1. ordered GeS0.25Se0.5Te0.25 (Pm, #6): rSCAN (remark: doubtful: it includes the strain energy of another functional's geometry) ΔHf -0.1 eV per atom
2. cubic CaF2: SevenNet-0 (machine-learned potential) ΔHf -3.9 eV per atom [observed: formation enthalpy = -1228 kJ/mol (fluorite, 298.15 K)]